First-principles data

With PBEsol on HSE06 geometries, we obtain for a pair made of a zirconium substitutional on aluminum and a zirconium substitutional on aluminum (Zr(Al)–Zr(Al)) in 2H-aluminum nitride (charge +1, spin 1/2, about Cs symmetry, nucleus: Zr with 4 N at 2.04 to 2.09 Å, part of the defect and with the most spin, mean of 2 alike) (remark: not checked against measurements) a quadrupolar coupling constant of ⁹¹Zr of 31.9 MHz. With r²SCAN on HSE06 geometries, we obtain for a pair made of a gallium substitutional on zirconium and an aluminum substitutional on zirconium (Ga(Zr)–Al(Zr)) in monoclinic zirconia (charge -1, spin 1/2, about C1 symmetry, nucleus: Zr with 7 O at 2.05 to 2.35 Å, 4.89 Å from the atom with the most spin) (remark: this charge is never the stable one) a quadrupolar coupling constant of ⁹¹Zr of -39.1 MHz and a spin-up minus spin-down electron count in the atom's Voronoi cell of 0.001 electrons. With DD-PBE0 on HSE06 geometries, we obtain for an yttrium substitutional on hafnium (Y(Hf)) in HZO (Pc, No. 7) (polar orthorhombic phase, Hf and Zr in alternate (001) planes, charge 0, spin 1/2, about C1 symmetry, nucleus: Zr with 7 O at 2.05 to 2.23 Å, 3.16 Å from the atom with the most spin) (remark: a lower, rearranged state exists; the defect's images may have set the spin's place) a quadrupolar coupling constant of ⁹¹Zr of 17.4 MHz and a spin-up minus spin-down electron count in the atom's Voronoi cell of -0.006 electrons. Calculations on a pair made of a zirconium substitutional on aluminum and an yttrium substitutional on aluminum (Zr(Al)–Y(Al)) in corundum (alumina) (charge 0, spin 1/2, about C3 symmetry, nucleus: Zr with 6 O at 2.05 to 2.16 Å, part of the defect and with the most spin) with DD-PBE0 on HSE06 geometries (remark: not checked against measurements) yield a quadrupolar coupling constant of ⁹¹Zr of -0.27 MHz. With r²SCAN on HSE06 geometries, we obtain for a pair made of a zirconium substitutional on hafnium and a tantalum substitutional on hafnium (Zr(Hf)–Ta(Hf)) in o-hafnium oxide (Pca2_1, No. 29) (charge -1, spin 1, about C1 symmetry, nucleus: Zr with 7 O at 2.06 to 2.32 Å, part of the defect, 3.34 Å from the atom with the most spin) (remark: not checked against measurements; the electron may be partly the host's own) a quadrupolar coupling constant of ⁹¹Zr of 17.4 MHz.